Calculated properties

According to PBEsol, Pd7V in I4/mmm has a C33 of 278.7 GPa, a C44 of 108.7 GPa, a polycrystalline Poisson's ratio ν (Hill average) of 0.332, a polycrystalline longitudinal sound velocity of 5.242 km/s, an isotropic aggregate VS of 2.628 km/s and an elastic Debye temperature θD of 361.7 K. At the PBEsol level, V2TiC2 in R-3m shows a C33 of 469.1 GPa, a C44 of 111.7 GPa, a polycrystalline Poisson's ratio ν (Hill average) of 0.254, a polycrystalline longitudinal sound velocity of 8.743 km/s, an isotropic aggregate VS of 5.020 km/s and an elastic Debye temperature θD of 761.6 K.